| Crystal | Space group | Case | Method | Remark | Result |
|---|---|---|---|---|---|
| TiFeRhAl | F-43m | - | DFT-HSE06 | - | calculated minimum direct band gap 1.29 eV; calculated band-gap energy (incl. SOC) 1.28 eV |
| BaBeH4 | P42/nmc | - | DFT-r2SCAN | - | electron effective mass m* 0.49 mₑ |
| Mg4HgI8 | C2/m | - | r2SCAN+rVV10 | - | calculated minimum direct band gap 3.50 eV; calculated band-gap energy (incl. SOC) 3.45 eV |
| Sr4Al6O12S | I-43m | - | r2SCAN + spin-orbit coupling | - | valence-band spin-splitting energy 0.00 meV; conduction-electron spin splitting 0.00 meV |
| La2Ni3CuSb4 | P-4m2 | Mössbauer hyperfine parameters of 121Sb | DFT-r2SCAN | - | mean IS (vs. InSb) 1.23 mm/s |
| Cs3MoReO8 | R3m | - | DFT-r2SCAN | - | occupation n_2p per O atom 4.8; occupied O 2p band center relative to the valence band maximum -2.02 eV |
| ZrIrPdGa | F-43m | - | DFT-r2SCAN | - | electronic density of states N(E_F) with SO coupling 0.51 per eV per atom |
| LaRh2B2 | I4/mmm | - | DFT-r2SCAN | - | La 5d partial density of states at the Fermi level per eV per La atom 0.53; La 4f partial density of states at the Fermi level per eV per La atom 0.084; Rh 4d partial density of states at the Fermi level per eV per Rh atom 0.20; B 2p partial density of states at the Fermi level per eV per B atom 0.18 |
| SrCuZn6 | P4/mmm | - | DFT-r2SCAN | - | electric field gradient V_zz at Sr 1.84 ×10²¹ V/m²; electric field gradient asymmetry η at the strontium nucleus 0.00; magnitude of e²qQ/h at the Sr site 13.6 MHz; highest Sr NQR frequency 2.26 MHz; electric field gradient V_zz at Cu 1.50 ×10²¹ V/m²; electric field gradient asymmetry η at the copper nucleus 0.00 |
| Y2InGe2 | P4/mbm | - | DFT-r2SCAN | metallic, and in good metals electrons carry most of the heat | K/G 2.09; longitudinal wave velocity 4.37 km s⁻¹; transverse wave speed c_T 2.36 km s⁻¹; average sound velocity 2.64 km s⁻¹; Debye temperature θ_D 277 K; minimum phonon thermal conductivity 0.63 W/mK |
| Na2NpTi2S6 | C2/m | - | DFT-r2SCAN | - | V/N 22 Å³ per atom |
| AuGaAl | F-43m | - | DFT-r2SCAN | - | interband contribution to ε_2 at 0.5 eV 42; interband contribution to ε_2 at 0.75 eV 14; interband contribution to ε_2 at 1 eV 6.0; interband contribution to ε_2 at 1.25 eV 4.8; interband contribution to ε_2 at 1.5 eV 4.9; interband contribution to ε_2 at 2 eV 5.5 |